Calculated properties

Formula; Space group; Method; Lowest ω_opt(Γ) (< 0 if imaginary) [cm⁻¹]
Al4CO4 (aluminum tetraoxycarbide); Cmc21, #36; r2SCAN meta-GGA; 158.4